Crystal, Space group, System, Functional, Result
CsMnF₄, "P4/n, tetragonal", "(001) surface plane, terminated by a half layer of Cs over Cs", r2SCAN+U, outward displacement of the outermost Cs atoms relative to the slab centre -0.64 Å
NiAs-type CrTe, "P6₃/mmc, hexagonal", "(0001) surface plane, terminated by a half layer of Te over Cr", r2SCAN meta-GGA, outward displacement of the outermost Te atoms relative to the slab centre -0.10 Å